Calculated properties

[r²SCAN] Ga5Cu6Sc3 [C2/m, No. 12]: lattice constant a = 12.55 Å, lattice parameter b = 8.596 Å, cell parameter along the c axis = 4.154 Å
[LDA] Al3GaAsPSb2 [Cm, No. 8]: m_e* = 0.13 mₑ
[r²SCAN] TiMnRhGe [F-43m]: cell volume per atom = 13.1 Å3/atom
[HSE06] magnesium ditelluride [Pnnm, No. 58], (010) facet, 17.6 Å film: mean nearest-neighbor separation = 2.797 Å, geometric slab thickness excluding atomic radii = 15.99 Å, shortest interatomic distance = 2.739 Å
[LDA] Rh3Ru4 [P63/m, No. 176]: density of states within about 0.4 eV of the Fermi energy = 1.028 states/eV per atom
[PET-OMat-S (machine-learned potential)] SnPt4Ge3Se4 [P1, No. 1]: compression modulus = 109 GPa
[MS-B86bl] In2PAs [P-6m2], (11-20) surface, 5.8 Å film (remark: doubtful): density of states within about 0.2 eV of the Fermi energy = 0.424 states/eV per atom
[HSE06] Pd13Pt2 [P-1, No. 2], neutral Pd-site vacancy (VPd) (site 1 of 7), 30-atom cell: density of states within about 0.4 eV of the Fermi energy = 1.245 states/eV per atom
[BEEF-vdW] Ga3InZn4La2 [P-4m2, No. 115], neutral Zn self-interstitial (Zn_i), 30-atom cell: density of states within about 0.4 eV of the Fermi energy = 0.296 states/eV per atom
[SevenNet-0 (machine-learned potential)] VW [Cmmm], (100) surface, 7.7 Å film: specific surface energy = 4.60 J/m²
[GAM] CdHgOSe [Pca21], (100) surface, 16.7 Å film: conduction band minimum below the vacuum level = 4.98 eV
[r²SCAN] Sr7In3O2 [P2/m], Sn substituting for In (next to 2 In and 10 Sr), 1 in 6: lattice constant a = 5.115 Å, lattice parameter b = 5.267 Å, cell parameter along the c axis = 12.91 Å, average distance from the dopant site to its 12 nearest neighbors = 3.612 Å, per-atom volume change ΔV/V_0 = -0.552 %
[HSE06] Mo5WC3 [Cm, No. 8], neutral W-site vacancy (VW), 36-atom cell, from the pure elements (remark: doubtful: it includes the strain energy of another functional's geometry): defect formation energy = 2.42 eV
[LDA] Ti2Rh3, (001) film, about 8 Å thick: density of states within about 0.2 eV of the Fermi energy = 0.946 states/eV per atom
[SCAN] GaInPAs [Pm, No. 6], neutral Ga-site vacancy (VGa) (site 3 of 3), 24-atom cell: calculated widest band gap in the vicinity of the Fermi level = 0.523 eV, calculated energy gap between occupied and unoccupied states = 0.000 eV
[rMS-RPBEl] AlTiN [I-4m2, No. 119] (remark: doubtful: it includes the strain energy of another functional's geometry): formation energy from the elements = -0.67 eV atom⁻¹